Calculated properties

When Fe4YBaO7 [C2, #5] is calculated with HSE, the computed direct gap Eg^dir is 2.07 eV.
We ran HSE on C17H14ClN3O4 [C2/c, #15] and found that its computed direct gap Eg^dir is 3.75 eV and its computed electronic band gap Eg with SOC included is 3.75 eV.